First-principles data

We ran r2SCAN+rVV10 on wurtzite AlN with Ga on 16.7% of the cation sites and Y on 16.7% of the cation sites (stress-free, one quasi-random Al32Ga8Y8N48 cell, uniform polarization reversal through the layered hexagonal structure) and found that its switched charge density along c divided by two (P$_{s}$) is 120.6 μC/cm², its average displacement of the anions with respect to the cations is 1.169 angstrom and its anion effective charge Z$_{eff}$ averaged over its displacement is -2.98 e.
When charge-compensated wurtzite Al$_{0.75}$Sc$_{0.25}$N with 2.08% of the cation sites and 2.08% of the N sites vacant (σ = 0, Al$_{35}$Sc$_{12}$N$_{47}$ SQS (one configuration), homogeneous P reversal, wurtzite → h-BN-like → inverted wurtzite) is calculated with r2SCAN+rVV10, the switched charge density along c divided by two (P$_{s}$) is 103.3 μC/cm², the average displacement of the anions with respect to the cations is 0.980 angstrom and the anion effective charge Z$_{eff}$ averaged over its displacement is -3.02 e.
We ran r2SCAN+rVV10 on wurtzite AlN containing 33.3 at.% yttrium relative to total cations ((0001) film, +3% biaxial strain, Al$_{32}$Y$_{16}$N$_{48}$ SQS cell, homogeneous polarization switching via the h-BN-like structure) and found that its switched charge density along c divided by two (P$_{s}$) is 88.5 μC/cm², its average displacement of the anions with respect to the cations is 0.923 angstrom and its anion effective charge Z$_{eff}$ averaged over its displacement is -3.08 e.
When wurtzite ZnS with Mg on 41.7% of the cation sites (stress-free, one quasi-random Zn28Mg20S48 cell, uniform polarization reversal through the layered hexagonal structure) is calculated with PBEsol, the switched charge density along c divided by two (P$_{s}$) is 60.4 μC/cm².